monoclinic HfO2 (P21/c, no. 14), tungsten at an interstitial site (W(i)), spin state with total moment 0 μB for defect charge +4 and 1 μB for defect charge +3 / r2SCAN meta-GGA (remark: the spin is unsure; this method missed its lab check) / transition level (4+/3+) above Ev 1.63 eV / transition level (4+/3+) below Ec 2.96 eV
1T-HfS2 (P-3m1), Cu on Hf's site / r2SCAN+rVV10 with HSE06 band edges (remark: less sure for a partly filled d or f shell; a charge may not be stable; this method missed its lab check) / donor level (+/0) above Ev 0.07 eV / donor level (+/0) below Ec 1.79 eV / acceptor level (0/−) above Ev 0.30 eV / acceptor level (0/−) below Ec 1.56 eV
4H-SiC (P63mc), interstitial Ru, net spin 1 μB at charge -1 and 0 μB at charge -2 / r2SCAN meta-GGA (remark: this method missed its lab check) / double acceptor level (−/2−) above Ev 2.09 eV / double acceptor level (−/2−) below Ec 0.52 eV
trigonal YOF, selenium on the oxygen site (SeO) / DD-RSH-CAM (remark: the host's gap may be too wide) / transition level (2+/0) above Ev 3.35 eV / transition level (2+/0) below Ec 5.18 eV
GaAs, nitrogen–hydrogen complex (N(As)–H(i)), total magnetic moment 1 μB for q = 0 and 0 μB for q = -1, metastable configuration at q = 0 / HISS (remark: this method missed its lab check) / acceptor level (0/−) above Ev 1.00 eV / acceptor level (0/−) below Ec 0.72 eV
ordered Ga0.5Al0.5Sb (P-4m2, no. 115), ruthenium on the gallium site (RuGa), alloy with ordered site occupancies / r2SCAN+rVV10 with HSE06 band edges (remark: spin-orbit coupling matters here, and is left out; less sure for a partly filled d or f shell) / donor level (+/0) above Ev 0.55 eV / donor level (+/0) below Ec 0.55 eV / acceptor level (0/−) above Ev 0.87 eV / acceptor level (0/−) below Ec 0.23 eV
Si, germanium–carbon complex (Ge(Si)–C(i)), spin state with total moment 0 μB for defect charge 0 and 1 μB for defect charge -1 / HISS (remark: this method missed its lab check) / acceptor level (0/−) above Ev 1.26 eV / acceptor level (0/−) below Ec 0.16 eV
Zr_Mo–H_ad defect pair in a free-standing trigonal-prismatic (2H) MoSe2 monolayer / r2SCAN+rVV10 + spin-orbit coupling (remark: depends on the cell's size; the same atoms are lower as another defect; such values missed their lab check) / donor level (+/0) above Ev -0.28 eV / donor level (+/0) below Ec 1.74 eV / (+1/0) charge transition level relative to the vacuum level -5.76 eV